Calculations on Ca3FeO8Si2 (Pmc21) with r2SCAN+U yield a net spin moment of 0.00 Bohr magnetons per atom.
With r2SCAN+D4, we obtain for beta-O5V2 a heat of formation of -2.49 eV/atom. As measured, O5V2 (Pmmn) has a formation enthalpy of -373 kcal/mol (298 K).
With r2SCAN linear response, Monte Carlo, we obtain for B4Mn2V (Immm) (transition: Curie) a Curie temperature from linear response of 998 K.
Calculations on I2Pb3S2 (C2/m) with optB86b-vdW yield a heat of formation of -0.58 eV/atom.
With Boltzmann equation in the hybrid HSE06, we obtain for CuPtF6 (P-1) (temperature: 300) a HSE06 average phonon linewidth-to-frequency ratio at 300 K of 4.6 % and a HSE06 BTE fraction of phonon thermal conductivity arising from intermode tunneling at 300 K of 10.75 %.
Calculations on MgZnS2 (P-4m2) with DFT-r2SCAN yield a calculated Kane energy at the minimum direct band gap of 10.21 eV.
With DFT-r2SCAN, we obtain for the AlB2-type B2Mn (10-11) surface a surface energy of 1.74 J/m².
With phonons alone in r2SCAN, at 300 K, we obtain for CuNb2 (Fmmm) a r2SCAN electron mean free path at 300 K, including any spin-orbit correction of 5.5 nm and a phonon-limited electrical resistivity at 300 K (r2SCAN, including any spin-orbit correction) of 19.01 μΩ-cm.
Calculations on In5As3S3 (Pmm2) with HSEsol yield a net spin moment of 0.00 Bohr magnetons per atom.
With DFT-r2SCAN, we obtain for ordered FeGa0.25Al0.75 (Pmmm) a largest site-resolved magnetic moment of 2.51 μB, a magnetisation μ_0M of 0.00 T and an abs(P(E_F)) of 0.00 %.
Calculations on Be2SnSiP4 (I-4) (temperature: 300, mass of: Sn, mass: 28.1) with Boltzmann equation in r2SCAN, with Sn's mass set to 28.1 yield a Tr(κ_ph)/3 at T = 300 K from the phonon Boltzmann equation at the r2SCAN level, with one atomic species assigned a different mass of 72.75 W m⁻¹ K⁻¹, a lattice thermal conductivity along the most conductive direction at 300 K (BTE, r2SCAN, atomic mass of one element changed) of 75.73 W m⁻¹ K⁻¹, a lattice thermal conductivity along the least conductive direction at 300 K (BTE, r2SCAN, one element's atomic mass modified) of 66.81 W m⁻¹ K⁻¹, a lattice thermal conductivity anisotropy κ_max/κ_min at 300 K with one element's mass changed (BTE, r2SCAN) of 1.13, a r2SCAN BTE isotope-pure κ_ph at T = 300 K, averaged over directions, with one element assigned a different mass of 74.33 W m⁻¹ K⁻¹ and a mean phonon Γ/ω at 300 K (r2SCAN BTE, atomic mass of one species altered) of 0.30 %.
Calculations on Zr2CuGeSi3 (Cmcm) with DFT-r2SCAN yield a density ρ of 5.87 g cm⁻³, an energy relative to the most stable decomposition products of 24 meV atom⁻¹, a crystal binding energy relative to isolated atoms of 5.31 eV/atom and a total DOS at the Fermi energy of 0.28 per eV per atom.
Calculations on CeFe2Ga8 (Pbam) with DFT-r2SCAN yield a heat of formation of -0.29 eV/atom.
With DFT-r2SCAN, we obtain for Ga3Pd4Sm2 (C2/m) (remark: 4f moments left out) a net spin moment of 0.00 Bohr magnetons per atom.
Calculations on P4Se3 (Pnma) with HSE06+D3 yield a calculated minimum direct band gap of 2.14 eV, a density ρ of 3.54 g cm⁻³ and an energy relative to the most stable decomposition products of 38 meV atom⁻¹.
Calculations on AsPt (P21/c) with DFT-r2SCAN yield a bulk elastic modulus of 138 GPa.